Computed values

- LaYNiCu in Amm2, (010) surface, 3.8 Å film: PBEsol E_vac − EF 2.72 eV
- intermetallic TiTaMo₄ (100) surface in Cmmm, 8.9 Å thick: PBEsol E_vac − EF 4.55 eV
- rubidium superoxide (RbO₂) in C2/c, (010) surface, 9.0 Å thick: LDA E_vac − EF 3.78 eV
- Bf-titanium monoboride (100) surface, 9.8 Å thick: HSEsol E_vac − EF 3.86 eV
- intermetallic Ni₂AgAl₃ (112̄0) surface in P3m1, 8.3 Å thick: PBEsol E_vac − EF 4.31 eV
- Ca2Zn3In in Cm, (010) surface, 9.1 Å film: HSEsol E_vac − EF 3.64 eV
- Cr3Si4 in I4/mmm, (110) surface, 6.4 Å film: HSE06 E_vac − EF 4.41 eV
- intermetallic Pt₇Ag₆ (101̄1) surface in R3̄m, 4.5 Å thick: LDA E_vac − EF 5.04 eV